Simulation summary

At the PBEsol level, a Rh2O3(II)-type In2O3(100) slab (16.0 Å slab) shows a surface energy of 1.15 J/m2.
At the PET-OMat-S (machine-learned potential) level, WZrS2 [No. 25] shows a formation energy of -0.72 eV/atom.
According to PBEsol, the point defect In_Ti in TiZr2HfO8 [No. 82] (on 1 of 4 sublattice sites) (remark: doubtful: the moment doesn't fit the electron count, so bands are partly filled on this k-mesh) has a net spin moment of the cell of 0.793 μB and a largest spin moment on one atom of 0.045 μB.
At the MACE-MPA-0 (machine-learned potential) level, ordered Ta0.5Nb0.5P [No. 7] (remark: without LO-TO splitting) shows a highest zone-center phonon frequency of 309 cm-1.
According to PBEsol, a SnPdAuAg(100) slab [No. 31] (9.4 Å slab) has a work function of 4.75 eV.
According to PBEsol, IrRu [No. 187] has a density of states within about 0.2 eV of the Fermi level of 0.911 states/eV per atom and a mean Fermi velocity of 5.316 10⁵ m/s.
At the PBE+D3(BJ) level, the point defect Sb_Ge in GeSSe [No. 156] (on 1 of 9 sublattice sites) shows a calculated gap between filled and empty levels of 0.000 eV.
At the PBEsol level, a TiGeO4(001) slab [No. 88] (7.7 Å slab) (remark: doubtful: the cells may differ in a second way, such as a distortion that only some of them made, so their differences needn't come from the stated change) shows a surface energy of 0.55 J/m2.
When MgBr2 (P-3m1) is measured, the band gap is 8.2 eV. According to RPBE+D3, MgBr2 [C2/m] has a calculated band gap of 4.57 eV.
At the PBEsol level, the neutral point defect B_i in MnCsSb [No. 129] (24 atoms per supercell, pure elements as reference) shows a formation energy of 1.36 eV.
At the r2SCAN+SOC level, the neutral point defect Si_i in alpha-ThSi2-type LaSi2 (supercell size: 30 atoms) shows a density of states within about 0.4 eV of the Fermi level of 0.428 states/eV per atom.
At the PBE level, the (11-20) surface of Ni4InSb [P-6m2] (8.4 Å film) shows a work function of 4.52 eV.
According to PET-OMat-S (machine-learned potential), Th2CoN3 [Immm] has a volume of 14.1 Å³/atom.
According to PBEsol+D3(BJ), a 2D form of ordered Sb2Se0.5Te2.5 has an ionization energy of 4.90 eV.
At the SevenNet-l3i5 (machine-learned potential) level, RuTiO4 [No. 65] shows a formation energy of -1.95 eV/atom.
At the PBEsol level, otavite (CdCO3) [R-3c] shows a hole mass (harmonic mean over directions) of 1.642 m_e.